First-principles data

At the ωB97X-D3(BJ) level, the reactant complex of the gas-phase protolysis Ga(OH)2F + H2O → Ga(OH)3 + HF (singlet) shows a S − S(separated reactants) at 298 K and 1 bar of -125.5 J/(mol K) and a sum of Hirshfeld charges on the atoms of the first reactant of -0.25 e. At the ωB97X-D3(BJ) level, the Ta(OH)₃Br₂···H₂O precursor complex on the gas-phase protolysis pathway to Ta(OH)₄Br + HBr (S = 0) shows a S − S(separated reactants) at 298 K and 1 bar of -133.4 J/(mol K) and a sum of Hirshfeld charges on the atoms of the first reactant of -0.19 e. According to ωB97X-D3(BJ), the reactant complex of the gas-phase oxidative addition IrCp + H2O → IrHCp(OH) (spin triplet) has a S − S(separated reactants) at 298 K and 1 bar of -136.1 J/(mol K), a sum of Hirshfeld charges on the atoms of the first reactant of -0.23 e and a spin density summed over the first reactant's atoms of 1.94. According to ωB97X-D3(BJ), the entrance-channel complex of the gas-phase CuI + SiH₂Cl₂ → Cu(SiHCl₂) + HI silylation (S = 0) has a S − S(separated reactants) at 298 K and 1 bar of -135.5 J/(mol K), a Cu···Cl separation in the additional bonding contact between the reactants of 2.24 Å, a Mayer bond order of the extra copper–chlorine bond connecting the two reactant fragments of 0.48 and a sum of Hirshfeld charges on the atoms of the first reactant of -0.15 e. According to ωB97X-D3(BJ), the reactant complex of the gas-phase protolysis Ta((CH3)3CN)(N(CH3)2)3 + (CH3)3CNH2 → Ta((CH3)3CNH)((CH3)3CN)(N(CH3)2)2 + HN(CH3)2 (S = 0) has a S − S(separated reactants) at 298 K and 1 bar of -186.2 J/(mol K) and a sum of Hirshfeld charges on the atoms of the first reactant of -0.22 e. According to ωB97X-D3(BJ), the product complex of the gas-phase abstraction ReF6 + SiCl3 → ReF5 + SiCl3F (triplet) has a S − S(separated reactants) at 298 K and 1 bar of -154.6 J/(mol K), a Re···Cl separation in the additional bonding contact between the reactants of 2.54 Å, a Mayer bond order of the extra rhenium–chlorine bond connecting the two reactant fragments of 0.38, a sum of Hirshfeld charges on the atoms of the first reactant of -0.44 e and a spin density summed over the first reactant's atoms of 1.97. At the ωB97X-D3(BJ) level, the reactant complex (RC) for the ligand-exchange reaction RuF₅ + Al(C₂H₅)₃ → Ru(C₂H₅)F₄ + Al(C₂H₅)₂F in the gas phase (S = 3/2) shows a S − S(separated reactants) at 298 K and 1 bar of -182.5 J/(mol K), a Ru···C separation in the additional bonding contact between the reactants of 2.64 Å, a Mayer bond order of the extra ruthenium–carbon bond connecting the two reactant fragments of 0.24, a Ru···H separation in the additional bonding contact between the reactants of 1.97 Å, a Mayer bond order of the extra ruthenium–hydrogen bond connecting the two reactant fragments of 0.20 and a F···Al separation in the additional bonding contact between the reactants of 1.91 Å. At the ωB97X-D3(BJ) level, the Ti(C₂H₅)(CH₃)Cl₂···Zn(C₂H₅)Cl product complex formed by gas-phase ligand exchange between Ti(CH₃)Cl₃ and Zn(C₂H₅)₂ (S = 0) shows a S − S(separated reactants) at 298 K and 1 bar of -161.6 J/(mol K), a Cl···Zn separation in the additional bonding contact between the reactants of 2.30 Å, a Mayer bond order of the extra chlorine–zinc bond connecting the two reactant fragments of 0.54 and a sum of Hirshfeld charges on the atoms of the first reactant of -0.20 e.